Calculated properties

crystal	case	functional	remark	oxygen-zinc distance in the transition-state geometry, for the bond that forms [angstrom]	hydrogen-fluorine distance in the transition-state geometry, for the bond that forms [angstrom]	r(H-O) at the TS, bond broken [angstrom]	r(F-Zn) at the TS, bond broken [angstrom]	lower bound for the TS imaginary mode (magnitude) [cm⁻¹]
fluorinated wurtzite ZnO(10-10), with 11.9 F per nm²	ligand transfer F* + CH3COOH → CH3COO* + HF, which hands CH3COO to a top Zn atom (originally bonded to 4 F and 1 O), 1.34 nm² cell	r2SCAN+rVV10	the surface is metastable, as it has a lower form	2.12	1.30	1.07	1.98	99